DFT results

We ran PBE on Fe3Ge2MnW [R3m, rhombohedral] and found that its magnetic moment per atom is 0.4 Bohr magnetons per atom.
When B2Ba3MoO9 [P1, triclinic] is calculated with PBE, the volume is 17 A^3/atom.
We ran r2SCAN on ZnFe2RuO6 [R3] (remark: the magnetic order is undecided) and found that its maximum on-site magnetic moment is 3.73 μ_B and its saturation magnetic polarisation Js is 0.23 T.
We ran r2SCAN on As4CoFe [P2/m, monoclinic] and found that its maximum on-site magnetic moment is 0.81 μ_B, its saturation magnetic polarisation Js is 0.00 T, its absolute spin polarisation at the Fermi level is 17 % and its min(E_non-FM) − EFM is -3 meV per magnetic atom.
When elpasolite F6InK2Li is calculated with HSE06, the calculated smallest direct gap is 7.81 eV, the crystal density is 3.66 g/cm3 and the E_hull (compound itself excluded from the hull) is 4 meV atom⁻¹.
We ran r2SCAN on Bi2CaMg2 [P-3m1, trigonal] and found that its crystal density is 5.61 g/cm3, its E_hull (compound itself excluded from the hull) is -91 meV atom⁻¹ and its crystal binding energy relative to isolated atoms is 2.72 eV per atom. In the lab, it shows a density of 5.8 g/cm³ (Al2CaSi2 type, direct density measurement).
When Rb2CuAuCl6 [I4/mmm] is calculated with r2SCAN+rVV10, the heat of formation is -1.4 eV per atom.
When BeCs3KSe3 [P31c, trigonal] is calculated with r2SCAN+rVV10, the crystal density is 3.96 g/cm3 and the crystal binding energy relative to isolated atoms is 3.17 eV per atom.
When Be2O8P2Sr [P-3, trigonal] is calculated with r2SCAN, the volume is 12 A^3/atom.
We ran r2SCAN0 on CO6Si2 [C2, monoclinic] and found that its heat of formation is -2.4 eV per atom.
We ran r2SCAN+U on F4FeLi [C2, monoclinic] and found that its magnetic moment per atom is 0.0 Bohr magnetons per atom.
When GdNiSi2 [Cmcm, orthorhombic] is calculated with r2SCAN+rVV10, the maximum on-site magnetic moment is 7.07 μ_B, the saturation magnetic polarisation Js is 0.00 T, the absolute spin polarisation at the Fermi level is 0.0 % and the min(E_non-FM) − EFM is -7 meV per magnetic atom.
When O-form O5P2 is calculated with DD-r2SCANH, the DD-r2SCANH minimum direct gap minus fundamental gap is 0.00 eV.
When C2O2S3 [P21] is calculated with r2SCAN+D4, the heat of formation is -0.3 eV per atom.
We ran r2SCAN on Ge2Ni3Pt3Si [P-62m, hexagonal] and found that its B0 is 204 GPa.
We ran DD-RSH-CAM with spin-orbit coupling on Ba2IP [R-3m, rhombohedral] and found that its calculated difference between the lowest direct and fundamental band gaps (E_dir − Eg) in DD-RSH-CAM is 0.00 eV.